Calculated properties

r2SCAN gives ScNi in Pm3̄m a G-modulus of 49 GPa and a Young modulus of 129 GPa.
r2SCAN+U gives V₆(PO₄)₄(OH)₃F in P1 a G-modulus of 63 GPa and a Young modulus of 159 GPa.